Simulation summary

Task: estimate the r2SCAN+rVV10 result for the reaction SiH2* → SiH* + H* (decomposition of an adsorbed fragment; the group's H moves to a surface Ge atom that is two bonds from its site) bridging the two atoms of one dimer (Ge and Ge) on Ge-terminated Si(001)-(2×1), clean apart from the reaction site, with Ge as the top atomic layer (2.36 nm² simulation cell).
Answer: transition-state interatomic distance of the H–Ge bond made in the reaction 1.69 Å, d(Si–H) at the TS (bond cleaved) 2.10 Å and minimum possible magnitude of the imaginary frequency at the saddle point 739 1/cm